Calculated properties

According to r²SCAN+rVV10, HfRu(110) on top of Al4SiC4(10-10) has a shortest distance across of 2.18 Å and an interface dipole of 0.487 eV.
At the r²SCAN+rVV10 with HSE06 band edges level, gallium arsenide (110) covered by Ca3SiO(100) shows a valence offset (film less substrate) of 0.206 eV and a conduction offset (film less substrate) of -0.546 eV.
At the HSE06 with spin–orbit coupling level, the Si1−xGex (x = 0.78125)/Si1−xSnx (x = 0.125) heterojunction on a (110) Si0.25Ge0.75 substrate shows an electron barrier from the first layer into the second of -0.374 eV, a hole barrier from the first layer into the second of 0.282 eV, a calculated first layer's gap of 0.937 eV and a calculated second layer's gap of 0.845 eV.
At the r²SCAN+rVV10 level, AlWO4(20-1) on top of tetragonal barium titanate (110) shows a work of separation of 0.690 J/m², a shortest distance across of 1.80 Å and an interface dipole of 1.14 eV.